Calculated properties

Al1 Ba3 Ga2 Ir3 Sr3 [Cm]
functional: LDA
remark: doubtful: it includes the strain energy of another functional's geometry
formation energy: -0.4 eV/atom

Ba2 O22 Ti13 [Cmce]
functional: PBEsol
formation energy: -3.1 eV/atom

Ag1 Ga2 Sc8 [C2/m]
functional: PBEsol
formation energy: -0.3 eV/atom

Al4AsSb3 [I-42m]
functional: r2SCAN+D3(BJ)
remark: doubtful: it includes the strain energy of another functional's geometry
formation energy: -0.3 eV/atom

Cd1 Cu2 Ge1 S1 Se3 [Cm]
functional: r2SCAN
formation energy: -0.4 eV/atom

Hf4 Ni1 Sn1 [P4/mcc]
functional: r2SCAN-L
remark: doubtful: it includes the strain energy of another functional's geometry
formation energy: -0.3 eV/atom

Ag8 Au2 Zn1 [C2/m]
functional: PBEsol
formation energy: 0.0 eV/atom

LaYAu4 [P4/mmm]
functional: r2SCAN
formation energy: -0.9 eV/atom

Ag3 Rh1 Zn4 [P4/mmm]
functional: HSE06
remark: doubtful: it includes the strain energy of another functional's geometry
formation energy: -0.2 eV/atom

Ni1 V1 [P4/mmm]
functional: HSE06
remark: doubtful: it includes the strain energy of another functional's geometry
formation energy: -0.1 eV/atom

As1 In5 N1 P3 [R3m]
functional: r2SCAN
formation energy: -0.2 eV/atom

Al4 S1 Se4 Te1 [Pmm2]
functional: r2SCAN
formation energy: -1.0 eV/atom

F1 La1 P1 Rh1 [P4/nmm]
functional: HSE06
remark: doubtful: it includes the strain energy of another functional's geometry
formation energy: -2.4 eV/atom

LiAuS2 [C2/m]
functional: PET-OMat-S (machine-learned potential)
formation energy: -0.5 eV/atom

S1 Te3 Zn4 [I-42m]
functional: HSE06
formation energy: -0.7 eV/atom

Fr4NaAg3S4 [C2/m]
functional: PET-MAD-S 1.6+D3(BJ) (machine-learned potential)
formation energy: -0.8 eV/atom

Al1 Mn1 Si1 [P4/nmm]
functional: HSE06
remark: doubtful: it includes the strain energy of another functional's geometry
formation energy: 0.0 eV/atom

Cd1 Hg4 Mg3 Se8 [C2]
functional: PBEsol
formation energy: -0.6 eV/atom

Hf3Ni4Ge2Si2 [Immm]
functional: r2SCAN+rVV10
formation energy: -0.8 eV/atom

BaZn2Ga5 [Immm]
functional: PBEsol
formation energy: -0.3 eV/atom

Cd1 Cs1 Na1 O2 [C2/c]
functional: PBEsol
formation energy: -1.2 eV/atom

CaZn2GaAl [Imm2]
functional: r2SCAN
formation energy: -0.4 eV/atom

Mo1 Nb1 W4 [C2/m]
functional: HSE06
remark: doubtful: it includes the strain energy of another functional's geometry
formation energy: -0.1 eV/atom

In6 Pt1 Sr2 [P-3m1]
functional: PBEsol
formation energy: -0.4 eV/atom

Al1 Pt2 Sb1 Ti2 [I-42d]
functional: HSE06
formation energy: -1.1 eV/atom

Ag1 Nb1 Rb2 S4 [Fddd]
functional: r2SCAN
formation energy: -1.2 eV/atom

Bi1 Ru1 Sc2 [P4/mmm]
functional: HSE06
remark: doubtful: it includes the strain energy of another functional's geometry
formation energy: -0.7 eV/atom

Bi1 Cu1 [Pmma]
functional: LDA
formation energy: 0.1 eV/atom

MnCuGa [P-6m2]
functional: r2SCAN
remark: doubtful: it includes the strain energy of another functional's geometry
formation energy: -0.1 eV/atom

Ga1 In1 Pd9 Ta1 [I4/mmm]
functional: HSE06
remark: doubtful: it includes the strain energy of another functional's geometry
formation energy: -0.7 eV/atom

Sc2HfIn3 [P4/mmm]
functional: MACE-MPA-0 (machine-learned potential)
formation energy: -0.3 eV/atom

Al1 Cu1 Pt1 [P-3m1]
functional: HSE06
remark: doubtful: it includes the strain energy of another functional's geometry
formation energy: -0.8 eV/atom